{"formula": "GaInAs2", "sg": "R-3m", "xc": "DFT (LDA)", "lowest optical phonon at the zone centre (negative if imaginary) [cm⁻¹]": 83.97}
{"formula": "cubic W₃Cr", "sg": "Fm3̄m", "xc": "OFR2", "volume [Å³ per atom]": 14.7}